Simulation summary

## ordered PbMgS₁.₅Se₀.₅ (Pmm2)
HISS+SOC results
theoretical smallest direct gap: 1.309 eV
hole mass (harmonic mean over directions): 0.493 m_e

## cubic spinel CdIn₂O₄, biaxially strained by -2% in the (110) plane
LMBJ results
theoretical smallest direct gap: 3.303 eV

## Hf1 Se6 Sn2 (P-3m1)
r2SCAN+D3(BJ) results
theoretical smallest direct gap: 1.267 eV

## In1 Li1 S1 Se1 (I2₁2₁2₁), ε_[100] = +1.5%, uniaxial
optB86b-vdW results
theoretical smallest direct gap: 1.872 eV